Q: What does transition-state theory on r2SCAN+rVV10 (no better than guessing on published processes) give for the initial uptake of bis(ethylcyclopentadienyl)ruthenium after the inhibitor acetylacetone (enol) (100 Pa; a layer with a one-molecule gap in each cell wherever it stays) on bare TiN(100) substrate compared with an amorphous Si3N4 substrate exposing 4.3 NH2 and 4.3 NH sites per nm² (precursor at 10 Pa) (remark: this method missed its lab check on sticking probabilities; first steps on ideal surfaces, not a film's selectivity; one patch of a glass that a learned potential made; the slab has a lower form; this approach missed its lab check on selectivity; uptake on Si3N4 is rough; uptake on TiN(100) is rough)?
A: The log10 of the uptake rate on TiN(100) over that on Si3N4 at 150 °C is 4.7, the log10 of the uptake rate on TiN(100) over that on Si3N4 at 250 °C is 3.9 and the log10 of the uptake rate on TiN(100) over that on Si3N4 at 350 °C is 3.4.